Computed values

Within DFT (PBEsol), monoclinic HgCu2GeS3Se in Cm, #8 is found to have a wavenumber of the lowest-lying optical phonon at the Brillouin zone centre (negative if imaginary) of 39.89 1/cm.

tetragonal CuPtSrAs2 in P4/nmm, #129 was studied in PET-MAD-S 1.6 (machine-learned potential), where its wavenumber of the lowest-lying optical phonon at the Brillouin zone centre (negative if imaginary) equals -26.94 1/cm.

Within DFT (r2SCAN), orthorhombic Sn2SSe2Te in Imm2, #44 is found to have a wavenumber of the lowest-lying optical phonon at the Brillouin zone centre (negative if imaginary) of 41.38 1/cm.

cubic BNbO4 in F-43m, #216 was studied in DFT (PBEsol), where its wavenumber of the lowest-lying optical phonon at the Brillouin zone centre (negative if imaginary) equals 36.26 1/cm.

Within DFT (PBEsol), trigonal TiNb3C2Ge2 in P3m1, #156 is found to have a wavenumber of the lowest-lying optical phonon at the Brillouin zone centre (negative if imaginary) of 98.84 1/cm.

Mg2LaPt in Cmcm was studied in DFT (PBEsol), where its wavenumber of the lowest-lying optical phonon at the Brillouin zone centre (negative if imaginary) equals 59.52 1/cm.

Within PET-OMat-S (machine-learned potential), tetragonal NiPtFe2 in I-4m2, #119 is found to have a wavenumber of the lowest-lying optical phonon at the Brillouin zone centre (negative if imaginary) of 148.6 1/cm.

Within PET-OMat-S (machine-learned potential), Fe2ZnAl in I-4m2 is found to have a wavenumber of the lowest-lying optical phonon at the Brillouin zone centre (negative if imaginary) of 160.6 1/cm.

Within EAM (force field), rhombohedral Fe7Zr6 in R-3m, #166 is found to have a wavenumber of the lowest-lying optical phonon at the Brillouin zone centre (negative if imaginary) of 94.70 1/cm.

Within PET-OMat-S (machine-learned potential), monoclinic Zn6Cu2Mn in C2/m, #12 (remark: not the ground state) is found to have a wavenumber of the lowest-lying optical phonon at the Brillouin zone centre (negative if imaginary) of 96.91 1/cm.

Within MACE-MPA-0+D3(BJ) (machine-learned potential), HfSeH2 in R-3m is found to have a wavenumber of the lowest-lying optical phonon at the Brillouin zone centre (negative if imaginary) of 49.46 1/cm.

Within PET-OMat-S (machine-learned potential), hexagonal InPtTh in P-62m, #189 is found to have a wavenumber of the lowest-lying optical phonon at the Brillouin zone centre (negative if imaginary) of 69.52 1/cm.

cubic PtRhFeMg in F-43m, #216 was studied in DFT (PBEsol), where its wavenumber of the lowest-lying optical phonon at the Brillouin zone centre (negative if imaginary) equals 137.7 1/cm.

monoclinic ZrMnSrN3 in P21/m, #11 was studied in DFT (PBEsol), where its wavenumber of the lowest-lying optical phonon at the Brillouin zone centre (negative if imaginary) equals 97.79 1/cm.

Within EAM (force field), orthorhombic Cu3Ag in Imma, #74 is found to have a wavenumber of the lowest-lying optical phonon at the Brillouin zone centre (negative if imaginary) of 92.99 1/cm.

tetragonal HgLiFrSe2 in I-4m2, #119 was studied in DFT (PBEsol), where its wavenumber of the lowest-lying optical phonon at the Brillouin zone centre (negative if imaginary) equals 40.04 1/cm.

tetragonal NiPd2VGe2 in P-4m2, #115 was studied in MACE-MPA-0 (machine-learned potential), where its wavenumber of the lowest-lying optical phonon at the Brillouin zone centre (negative if imaginary) equals 68.51 1/cm.

hexagonal Ni3Pt3Mo in P63/m, #176 was studied in SevenNet-l3i5 (machine-learned potential), where its wavenumber of the lowest-lying optical phonon at the Brillouin zone centre (negative if imaginary) equals 57.60 1/cm.

hexagonal Zn6TiSc2 in P6/mmm, #191 was studied in PET-OMat-S (machine-learned potential), where its wavenumber of the lowest-lying optical phonon at the Brillouin zone centre (negative if imaginary) equals 89.63 1/cm.

Within EAM (force field), trigonal Ag2Pt7 in P-31m, #162 is found to have a wavenumber of the lowest-lying optical phonon at the Brillouin zone centre (negative if imaginary) of 64.50 1/cm.

Within SOGGA, cubic Ni2As in Fm-3m, #225 is found to have a wavenumber of the lowest-lying optical phonon at the Brillouin zone centre (negative if imaginary) of 211.1 1/cm.

monoclinic Ag5AuY6 in P2/m, #10 was studied in PET-OMat-S (machine-learned potential), where its wavenumber of the lowest-lying optical phonon at the Brillouin zone centre (negative if imaginary) equals 36.29 1/cm.

Within PET-OMat-S (machine-learned potential), cubic Zn2AuZr in F-43m, #216 is found to have a wavenumber of the lowest-lying optical phonon at the Brillouin zone centre (negative if imaginary) of 110.8 1/cm.

orthorhombic AuYMg2 in Cmcm, #63 was studied in DFT (PBEsol), where its wavenumber of the lowest-lying optical phonon at the Brillouin zone centre (negative if imaginary) equals 61.57 1/cm.

Within DFT (PBEsol), monoclinic La6CO5 in C2/m, #12 is found to have a wavenumber of the lowest-lying optical phonon at the Brillouin zone centre (negative if imaginary) of 101.3 1/cm.

Within DFT (PBEsol), orthorhombic Zn3PtBa in Cmc21, #36 is found to have a wavenumber of the lowest-lying optical phonon at the Brillouin zone centre (negative if imaginary) of 34.84 1/cm.

Within EAM (force field), TiMo2Al in F-43m is found to have a wavenumber of the lowest-lying optical phonon at the Brillouin zone centre (negative if imaginary) of 170.5 1/cm.

Within MACE-MPA-0 (machine-learned potential), tetragonal CuPt4 in I4/m, #87 is found to have a wavenumber of the lowest-lying optical phonon at the Brillouin zone centre (negative if imaginary) of 82.43 1/cm.

Within PET-OMat-S (machine-learned potential), monoclinic Sn2Ni3CuAu in Cm, #8 is found to have a wavenumber of the lowest-lying optical phonon at the Brillouin zone centre (negative if imaginary) of 53.90 1/cm.

Within DFT (PBEsol), La2Cr2CSi2 in I4/mmm is found to have a wavenumber of the lowest-lying optical phonon at the Brillouin zone centre (negative if imaginary) of 99.90 1/cm.

hexagonal ZnMg3Ca2 in P63/mmc, #194 was studied in DFT (PBEsol), where its wavenumber of the lowest-lying optical phonon at the Brillouin zone centre (negative if imaginary) equals 64.62 1/cm.

tetragonal GaCr4 in I4/m, #87 was studied in DFT (PBEsol), where its wavenumber of the lowest-lying optical phonon at the Brillouin zone centre (negative if imaginary) equals 211.6 1/cm.